PBEsol gives Mg2SSe (space group P-4m2) (-0.5% uniaxial strain along [110]) a lowest Γ-point phonon frequency excluding acoustic modes (imaginary reported as negative) of 95.87 cm-1, an average electronic part of the relative permittivity of 4.436 and an orientationally averaged refractive index in the long-wavelength limit of 2.106.

PET-MAD-S 1.6 (machine-learned potential) gives NaAlSi (space group P4/nmm) a lowest Γ-point phonon frequency excluding acoustic modes (imaginary reported as negative) of 129.1 cm-1.